DFT results

compound; space group; functional; ΔE_mix vs. Cm Nb4AsP3 and Cm Ta4AsP3 [meV per atom]
Nb2Ta2AsP3; Cm; PBE; -1.100